bare α-Al2O3(0001), ordered monolayer of the carboxylic acid C13H10O2 (R-COOH → RCOO* + H*, R = biphenyl-4-yl, H* on a surface anion), 3.41 molecules per nm², 2 per cell by r2SCAN+rVV10 on rev-vdW-DF2 geometries (remark: not checked against measurements) => energy of reaction per attached molecule starting from the unfunctionalised substrate and the gas (negative if downhill) -3.05 eV
bare Cu(100) substrate, ordered monolayer of the carboxylic acid C7H6O2 (R-COOH → RCOO* + ½ H2, R = phenyl), molecular coverage 4.51 nm⁻², 2 per periodic cell by rev-vdW-DF2 (remark: not checked against measurements) => energy of reaction per attached molecule starting from the unfunctionalised substrate and the gas (negative if downhill) -1.25 eV, monolayer formation energy per unit area from the uncoated surface and the gas (negative if favourable) -5.6 eV/nm², φ (uncoated substrate) 4.81 eV
bare W(110) substrate, ordered monolayer of the sulfonic acid C8H18O3S (R-SO3H → RSO3* + ½ H2, R = octyl), molecular coverage 4.72 nm⁻², 1 per periodic cell by optB88-vdW on rev-vdW-DF2 geometries (remark: not checked against measurements) => energy of reaction per attached molecule starting from the unfunctionalised substrate and the gas (negative if downhill) -3.46 eV
bare Mo(110) substrate, ordered monolayer of the carboxylic acid C7H6O2 (R-COOH → RCOO* + ½ H2, R = phenyl), molecular coverage 4.77 nm⁻², 2 per periodic cell by r2SCAN+rVV10 on rev-vdW-DF2 geometries (remark: not checked against measurements; a carboxylate has bent over, and binds through its carbon too) => energy of reaction per attached molecule starting from the unfunctionalised substrate and the gas (negative if downhill) -2.68 eV
bare Ru(0001) substrate, ordered monolayer of the sulfonic acid C12H26O3S (R-SO3H → RSO3* + ½ H2, R = dodecyl), molecular coverage 3.17 nm⁻², 1 per periodic cell by optB88-vdW on rev-vdW-DF2 geometries (remark: not checked against measurements) => energy of reaction per attached molecule starting from the unfunctionalised substrate and the gas (negative if downhill) -3.06 eV